DFT results

Task: estimate the RPBE//rev-vdW-DF2 result for the reaction HI* → H* + I* on Ru(0001) precovered with 1.9 chd per nm² (1.59 nm² cell, chd: 1,3-cyclohexadiene) (remark: the clean surface's value is doubtful; the saddle is mainly another motion than the bond's breaking; the clean surface's cell may differ in width).
Answer: TS energy shift, covered minus clean surface, gas-referenced 0.28 eV